Computed values

With rev-vdW-DF2 on r2SCAN+rVV10 geometries, we obtain for one He atom on free-standing graphene with a six-atom hole (one ring) (at the transition state for permeation) a size of the largest atomic moment that opposes the main one (in its PAW sphere) of 0.52 μB and a size of the largest atomic moment (in its PAW sphere) of 0.52 μB.